DFT results

| formula | case | theory | remark | smallest bonded Si–Si distance [Å] | d_max(Si–Si) [Å] | surface–adsorbate Si–N bond length [Å] |
|---|---|---|---|---|---|---|
| Si(100)-(2×1), with one H on each dimer atom | surface Si atom (bonded to 3 Si, and to N of the adsorbate; level with the adsorbate-free surface's top heavy atom) beside the adsorbed product of the step Si-H* + HfCp(NMe2)3 → Si-NMe2* + HfH(C5H5)(NMe2)2, coverage 0.85 per nm² | r2SCAN+rVV10 | the product may have lower forms | 2.36 | 2.41 | 1.73 |